Computed values

PET-OMat-S (machine-learned potential) gives LaLu2In3 (P4/mmm) an elastic stiffness constant C11 of 51.95 GPa, an elastic stiffness constant C12 of 57.69 GPa, an elastic stiffness constant C13 of 49.13 GPa, an elastic stiffness constant C33 of 69.45 GPa and an elastic stiffness constant C44 of 43.11 GPa.

SevenNet-0 (machine-learned potential) predicts that Ba2NiCu (R3m) has an elastic stiffness constant C11 of 35.57 GPa, an elastic stiffness constant C12 of 22.92 GPa, an elastic stiffness constant C13 of -0.44 GPa, an elastic stiffness constant C33 of -1.73 GPa and an elastic stiffness constant C44 of -0.53 GPa.

MACE-MPA-0 (machine-learned potential) predicts that ordered W1.5Mo0.5Ru (P4/mmm) (remark: doubtful: the cell is unstable against strain in DFT) has an elastic stiffness constant C11 of 239.8 GPa, an elastic stiffness constant C12 of 339.6 GPa, an elastic stiffness constant C13 of 241.3 GPa, an elastic stiffness constant C33 of 373.7 GPa and an elastic stiffness constant C44 of 103.3 GPa.

EAM (force field) predicts that Ni2Cu2Al (I4/mmm) has an elastic stiffness constant C11 of 98.90 GPa, an elastic stiffness constant C12 of 109.7 GPa, an elastic stiffness constant C13 of 95.81 GPa, an elastic stiffness constant C33 of 109.8 GPa and an elastic stiffness constant C44 of 71.27 GPa.

PET-OMAD-S (machine-learned potential) gives TiWGe (P4/nmm) (remark: doubtful: the cell is unstable against strain in DFT) an elastic stiffness constant C11 of 132.8 GPa, an elastic stiffness constant C12 of 277.3 GPa, an elastic stiffness constant C13 of 121.0 GPa, an elastic stiffness constant C33 of 370.8 GPa and an elastic stiffness constant C44 of 63.09 GPa.

DFT-PBEsol predicts that Y2Pt6B (Fm-3m) (remark: doubtful: the cell is unstable against strain in DFT) has an elastic stiffness constant C11 of 230.5 GPa, an elastic stiffness constant C12 of 183.1 GPa and an elastic stiffness constant C44 of -66.03 GPa.

PET-OMAD-S (machine-learned potential) gives TiAuZnIn (F-43m) an elastic stiffness constant C11 of 102.1 GPa, an elastic stiffness constant C12 of 122.4 GPa and an elastic stiffness constant C44 of 45.98 GPa.

PET-OMat-S (machine-learned potential) gives GaAl5N5Sb (P3m1) (remark: doubtful: the cell is unstable against strain in DFT) an elastic stiffness constant C11 of 252.3 GPa, an elastic stiffness constant C12 of 98.84 GPa, an elastic stiffness constant C13 of 0.76 GPa, an elastic stiffness constant C33 of 2.95 GPa and an elastic stiffness constant C44 of 0.18 GPa.

DFT-PBEsol predicts that CaIn3 (Fm-3m) has an elastic stiffness constant C11 of 34.09 GPa, an elastic stiffness constant C12 of 42.24 GPa and an elastic stiffness constant C44 of 10.94 GPa.

DFT-HSE06 predicts that Rb2AgF5 (P4/mmm) has an elastic stiffness constant C11 of 32.33 GPa, an elastic stiffness constant C12 of 5.10 GPa, an elastic stiffness constant C13 of 7.63 GPa, an elastic stiffness constant C33 of 60.82 GPa and an elastic stiffness constant C44 of -0.43 GPa.

MACE-MPA-0 (machine-learned potential) gives LaIr2In2 (I4/mmm) an elastic stiffness constant C11 of 75.44 GPa, an elastic stiffness constant C12 of 76.88 GPa, an elastic stiffness constant C13 of 90.64 GPa, an elastic stiffness constant C33 of 132.3 GPa and an elastic stiffness constant C44 of -22.76 GPa.

DFT-PBEsol gives NaBaAgSnTe4 (I-4) (remark: doubtful: the cell is unstable against strain in DFT) an elastic stiffness constant C11 of 46.65 GPa, an elastic stiffness constant C12 of 31.04 GPa, an elastic stiffness constant C13 of 16.72 GPa, an elastic stiffness constant C33 of 29.73 GPa and an elastic stiffness constant C44 of 8.83 GPa.

PET-OMAD-S (machine-learned potential) gives Nb2V2C3 (R3m) an elastic stiffness constant C11 of 414.1 GPa, an elastic stiffness constant C12 of 143.0 GPa, an elastic stiffness constant C13 of 166.6 GPa, an elastic stiffness constant C33 of 387.7 GPa and an elastic stiffness constant C44 of -4.45 GPa.

SevenNet-l3i5 (machine-learned potential) gives TiTaPtAl5 (P4/mmm) an elastic stiffness constant C11 of 117.6 GPa, an elastic stiffness constant C12 of 125.6 GPa, an elastic stiffness constant C13 of 69.48 GPa, an elastic stiffness constant C33 of 99.95 GPa and an elastic stiffness constant C44 of 4.36 GPa.

DFT-PBEsol gives Pt2CuIn (Fm-3m) (remark: doubtful: the cell is unstable against strain in DFT) an elastic stiffness constant C11 of 130.5 GPa, an elastic stiffness constant C12 of 223.4 GPa and an elastic stiffness constant C44 of 79.65 GPa.

DFT-PBEsol gives ZnTa3B8 (P6/mmm) (remark: doubtful: the cell is unstable against strain in DFT) an elastic stiffness constant C11 of 589.2 GPa, an elastic stiffness constant C12 of 99.90 GPa, an elastic stiffness constant C13 of 125.5 GPa, an elastic stiffness constant C33 of 360.9 GPa and an elastic stiffness constant C44 of -45.41 GPa.

PET-OMat-S (machine-learned potential) gives Ag2B (P-3m1) an elastic stiffness constant C11 of 146.9 GPa, an elastic stiffness constant C12 of 150.2 GPa, an elastic stiffness constant C13 of 68.69 GPa, an elastic stiffness constant C33 of 157.8 GPa and an elastic stiffness constant C44 of 20.17 GPa.

vdW-DF-cx gives Hf3InN (Pm-3m) an elastic stiffness constant C11 of 143.8 GPa, an elastic stiffness constant C12 of 161.1 GPa and an elastic stiffness constant C44 of 13.06 GPa.

PET-OMat-S+D3(BJ) (machine-learned potential) predicts that SrSnN2 (I-42d) (remark: doubtful: the cell is unstable against strain in DFT) has an elastic stiffness constant C11 of 223.9 GPa, an elastic stiffness constant C12 of 59.15 GPa, an elastic stiffness constant C13 of 70.34 GPa, an elastic stiffness constant C33 of 71.71 GPa and an elastic stiffness constant C44 of 46.79 GPa.

MACE-MPA-0 (machine-learned potential) predicts that BaMgAgBi (F-43m) has an elastic stiffness constant C11 of 52.55 GPa, an elastic stiffness constant C12 of 25.74 GPa and an elastic stiffness constant C44 of -7.19 GPa.

DFT-PBEsol gives TiMoNiAu (P4mm) (remark: doubtful: the cell is unstable against strain in DFT) an elastic stiffness constant C11 of 205.0 GPa, an elastic stiffness constant C12 of 250.2 GPa, an elastic stiffness constant C13 of 151.1 GPa, an elastic stiffness constant C33 of 307.6 GPa and an elastic stiffness constant C44 of 78.08 GPa.

PET-MAD-S 1.6 (machine-learned potential) predicts that AgRbK2OI2 (I4mm) has an elastic stiffness constant C11 of 21.74 GPa, an elastic stiffness constant C12 of 3.21 GPa, an elastic stiffness constant C13 of 10.03 GPa, an elastic stiffness constant C33 of 39.77 GPa and an elastic stiffness constant C44 of -3.39 GPa.

PET-OMat-S (machine-learned potential) gives Na2ScCl5 (P4/mmm) (remark: doubtful: the cell is unstable against strain in DFT) an elastic stiffness constant C11 of 28.02 GPa, an elastic stiffness constant C12 of 3.39 GPa, an elastic stiffness constant C13 of 0.85 GPa, an elastic stiffness constant C33 of 61.62 GPa and an elastic stiffness constant C44 of -22.33 GPa.

PET-OMat-S (machine-learned potential) predicts that Ag2CuIn (I4/mmm) has an elastic stiffness constant C11 of 94.18 GPa, an elastic stiffness constant C12 of 103.0 GPa, an elastic stiffness constant C13 of 73.50 GPa, an elastic stiffness constant C33 of 115.9 GPa and an elastic stiffness constant C44 of 30.24 GPa.